Computed values

Formula  Symmetry  Case  Theory  Remark  Result
Ti2ZrHf3N6  P4/mmm  -  PET-OMat-S (machine-learned potential)  -  lowest optical phonon at the zone centre (negative if imaginary) 76.86 cm⁻¹
La3GeSeS  C2  -  PET-OMAD-S (machine-learned potential)  -  volume 27 Å³ per atom
GaB3As3Sb  P3m1  -  PBEsol  -  shear modulus (Hill average) 73.52 GPa; Young's modulus (Hill average) 178.5 GPa; elastic constant C11 198.9 GPa; elastic constant C12 63.41 GPa; elastic constant C13 35.44 GPa; elastic constant C33 273.6 GPa
ReWSe3Te  P3m1  -  r2SCAN+D3(BJ)-ATM  -  volume 22 Å³ per atom
GaAu3  Pm-3m  -  PET-OMAD-S (machine-learned potential)  -  highest zone-centre vibration of the computed cell 159.8 cm⁻¹
Zn3HgCd2S6  P3m1  (10-10) biaxial strain, ε = -1%  HSE06  -  computed band gap 1.9 eV
InGeCrF6  P3  [11-20] axis strained by +1.5%, remaining dimensions unchanged  TPSSh  -  magnetic moment 0.3 μB per atom
Y2O2Se  P-3m1  -  r2SCAN  without LO-TO splitting  highest zone-center phonon 465 cm⁻¹